DFT results

r2SCAN+rVV10 predicts that zero-dimensional perovskite Cs4SnBr6 has a valence-band separation Ev1 − Ev2 of 0.00 eV.

DFT-r2SCAN predicts that CaCd4 in Immm, no. 71 has an E_form of -0.25 eV per atom.